reaction AlH3(N(CH3)3)* → AlH3* + N(CH3)3* on Ru(0001) precovered with 2.5 acac per nm², 1.59 nm² cell, acac: acetylacetonate; r2SCAN+rVV10//rev-vdW-DF2 (remark: the same calculation in rev-vdW-DF2 missed its lab check on clean surfaces' barriers; the barrier may be too high, as the path starts above the reactants' lowest state; only an estimate, as no saddle converged; the clean surface's cell may differ in width); transition-state energy relative to that on the clean surface, both referenced to the gas phase 1.88 eV